First-principles data

Crystal & Symmetry & Case & Functional & Remark & Result \\
\hline
monoclinic HfO2 & P21/c & interstitial Hf, in its lowest form at each charge & DFT-r2SCAN & a doubtful state; not checked against measurements & P$_{min}$ (q = +4, E$_{F}$ at VBM), lowest principal value of the elastic dipole tensor P$_{ij}$ (P > 0 for expansion) 14.9 eV; middle of the three eigenvalues of the elastic dipole P, charge state q = +4, Fermi level pinned at the VBM, P > 0 for expansion 28.9 eV; maximum eigenvalue of the elastic dipole tensor P$_{ij}$ for q = +4 and E$_{F}$ = E$_{VBM}$ (positive = expansive) 33.5 eV \\
3C-silicon carbide & - & C vacancy paired with a B atom occupying a Si lattice site (V$_{\mathrm{C}}$–B$_{\mathrm{Si}}$), in its lowest form at each charge & DD-r²SCAN & not checked against measurements & P$_{min}$ (q = +1, E$_{F}$ at VBM), lowest principal value of the elastic dipole tensor P$_{ij}$ (P > 0 for expansion) -15.7 eV; middle of the three eigenvalues of the elastic dipole P, charge state q = +1, Fermi level pinned at the VBM, P > 0 for expansion -15.7 eV; maximum eigenvalue of the elastic dipole tensor P$_{ij}$ for q = +1 and E$_{F}$ = E$_{VBM}$ (positive = expansive) 2.0 eV \\